Computed values

- FeRhIrPt (space group Pmmm): r2SCAN volume per atom 13.9 Å^3/atom